Task: estimate the r²SCAN result for Zr6C5 (C2/c).
Answer: real dielectric function ε_1(633 nm) 7.9 and ε″(633 nm) 14

Task: estimate the r²SCAN+rVV10 result for LaY2Sb3 (P-3m1).
Answer: real dielectric function ε_1(633 nm) 8.8 and ε″(633 nm) 12

Task: estimate the r²SCAN result for MnNiZn2 (Fm-3m).
Answer: real dielectric function ε_1(633 nm) -4.2 and ε″(633 nm) 12

Task: estimate the r²SCAN result for MoSi2 (Pnma).
Answer: real dielectric function ε_1(633 nm) 21 and ε″(633 nm) 7.7

Task: estimate the r²SCAN result for HfFe3Ge2 (P63/mmc).
Answer: real dielectric function ε_1(633 nm) -3.7 and ε″(633 nm) 22

Q: What does r²SCAN give for Sc3Ge2 (P4/mbm)?
A: The real dielectric function ε_1(633 nm) is 6.3 and the ε″(633 nm) is 19.

Q: What does r²SCAN+rVV10 give for Au3Sn2Sb2 (C2/m)?
A: The real dielectric function ε_1(633 nm) is -14 and the ε″(633 nm) is 27.

Q: What does r²SCAN give for Y3HfZr2N6 (C2/m)?
A: The real dielectric function ε_1(633 nm) is -4.6 and the ε″(633 nm) is 1.2.

Task: estimate the r²SCAN result for LaCu2SiP (I4mm).
Answer: real dielectric function ε_1(633 nm) 5.8 and ε″(633 nm) 18

Task: estimate the r²SCAN result for MgHf2Cu2 (P4/mbm).
Answer: real dielectric function ε_1(633 nm) -4.6 and ε″(633 nm) 20

Task: estimate the r²SCAN result for Mg2Zn (I4/mcm).
Answer: real dielectric function ε_1(633 nm) -30 and ε″(633 nm) 17

Q: What does r²SCAN give for Au5Ga (Cmmm)?
A: The real dielectric function ε_1(633 nm) is -12 and the ε″(633 nm) is 10.

Q: What does r²SCAN give for Mo2MnB2 (Immm)?
A: The real dielectric function ε_1(633 nm) is 1.5 and the ε″(633 nm) is 26.

Q: What does r²SCAN give for V3Mo2Ru (P4/mmm)?
A: The real dielectric function ε_1(633 nm) is 0.29 and the ε″(633 nm) is 37.

Task: estimate the r²SCAN result for Rh3PdGe4 (Pm).
Answer: real dielectric function ε_1(633 nm) 12 and ε″(633 nm) 21

Task: estimate the r²SCAN result for MgZr6Zn5 (Immm).
Answer: real dielectric function ε_1(633 nm) 5.4 and ε″(633 nm) 29

Q: What does r²SCAN give for Hf2Ir5GaB2 (P4/mbm)?
A: The real dielectric function ε_1(633 nm) is 12 and the ε″(633 nm) is 13.

Q: What does r²SCAN give for BaInGa3 (I4mm)?
A: The real dielectric function ε_1(633 nm) is -2.0 and the ε″(633 nm) is 23.

Q: What does r²SCAN give for La4MgGa2 (R-3m)?
A: The real dielectric function ε_1(633 nm) is 1.4 and the ε″(633 nm) is 19.

Task: estimate the r²SCAN result for Ag2Zn2Ga5 (P-1).
Answer: real dielectric function ε_1(633 nm) -21 and ε″(633 nm) 35

Task: estimate the r²SCAN result for V6MoAl (Amm2).
Answer: real dielectric function ε_1(633 nm) -2.8 and ε″(633 nm) 26

Q: What does r²SCAN give for Ni3PdSi4 (P21/m)?
A: The real dielectric function ε_1(633 nm) is 6.2 and the ε″(633 nm) is 19.

Q: What does r²SCAN+rVV10 give for Ca3Bi2O (Cmcm)?
A: The real dielectric function ε_1(633 nm) is 2.2 and the ε″(633 nm) is 0.93.

Task: estimate the r²SCAN result for La6Co2In (C2/m).
Answer: real dielectric function ε_1(633 nm) -3.1 and ε″(633 nm) 25

Task: estimate the r²SCAN result for Pd4Au3Bi (I4/mmm).
Answer: real dielectric function ε_1(633 nm) -6.7 and ε″(633 nm) 19

Task: estimate the r²SCAN result for Yb2Ge (Pnma).
Answer: real dielectric function ε_1(633 nm) 13 and ε″(633 nm) 18

Task: estimate the r²SCAN result for Sc2Ni2Ag (P4/mbm).
Answer: real dielectric function ε_1(633 nm) -3.7 and ε″(633 nm) 16

Q: What does r²SCAN+rVV10 give for MgIn2Bi2 (Cm)?
A: The real dielectric function ε_1(633 nm) is -1.4 and the ε″(633 nm) is 35.

Task: estimate the r²SCAN result for La2CoGa (Cmcm).
Answer: real dielectric function ε_1(633 nm) -3.4 and ε″(633 nm) 19

Q: What does r²SCAN give for BiSc2MoO8 (Cmmm)?
A: The real dielectric function ε_1(633 nm) is 5.8 and the ε″(633 nm) is 1.1.

Q: What does r²SCAN give for Ta3W2Pd (P4/mmm)?
A: The real dielectric function ε_1(633 nm) is -3.8 and the ε″(633 nm) is 34.

Task: estimate the r²SCAN result for ZrNi2Rh (P4/mmm).
Answer: real dielectric function ε_1(633 nm) 24 and ε″(633 nm) 34